Relaxed structures from a DFT study of the gas-phase protolysis RuCp2 + PH3 → Ru(PH2)Cp + CpH

They can include metastable forms and fragments. Learned potentials proposed many of the starting structures.

A free molecule (5 C, 7 H, 1 P and 1 Ru atoms, singlet), relaxed in ωB97X-D3(BJ):
14
pbc="F F F"
Ru 0.803 0.118 0.468
C -1.335 0.033 0.65
H -1.862 0.238 1.58
C -1.016 0.996 -0.366
H -1.247 2.059 -0.335
C -0.309 0.324 -1.399
H 0.1 0.784 -2.297
C -0.188 -1.058 -1.032
H 0.313 -1.831 -1.612
C -0.834 -1.241 0.232
H -0.918 -2.177 0.782
P 2.599 0.222 1.601
H 1.378 1.245 1.722
H 2.515 0.29 0.007

The products' complex (10 C, 13 H, 1 P and 1 Ru atoms, singlet), relaxed in ωB97X-D3(BJ):
25
pbc="F F F"
Ru -0.072 0.09 -0.161
C -1.087 0.26 -2.096
H -1.107 -0.532 -2.843
C -2.054 0.457 -1.035
H -2.923 -0.165 -0.836
C -1.681 1.621 -0.32
H -2.202 2.036 0.542
C -0.478 2.128 -0.905
H 0.071 3.009 -0.57
C -0.129 1.302 -2.02
H 0.729 1.434 -2.678
C 0.791 0.714 1.675
H 0.413 1.626 2.138
C 1.808 0.638 0.657
H 2.338 1.483 0.216
C 1.923 -0.733 0.296
H 2.628 -1.094 -0.455
C 1.459 -1.559 1.49
H 2.235 -1.657 2.276
C 0.329 -0.614 1.885
H -0.447 -0.862 2.613
P -0.574 -2.262 -0.468
H -1.727 -2.206 -1.298
H -1.371 -2.544 0.678
H 1.128 -2.57 1.22

An intermediate (10 C, 13 H, 1 P and 1 Ru atoms, singlet), relaxed in ωB97X-D3(BJ):
25
pbc="F F F"
Ru 0.186 -0.469 -0.154
C -0.471 -1.786 1.427
H -0.451 -2.861 1.264
C -1.556 -0.904 1.117
H -2.519 -1.2 0.706
C -1.192 0.416 1.547
H -1.807 1.308 1.45
C 0.123 0.368 2.035
H 0.705 1.218 2.388
C 0.596 -0.986 1.938
H 1.566 -1.35 2.271
C -0.35 1.103 -1.681
H -1.169 0.914 -2.376
C 0.968 0.579 -1.835
H 1.316 -0.098 -2.612
C 1.709 1.102 -0.738
H 2.766 0.901 -0.557
C 0.989 2.3 -0.25
H 1.367 2.991 0.505
C -0.246 2.298 -0.813
H -1.063 2.993 -0.611
P -0.576 -1.99 -1.797
H 1.313 -1.481 -0.547
H -0.253 -3.254 -1.237
H -1.95 -2.115 -1.44
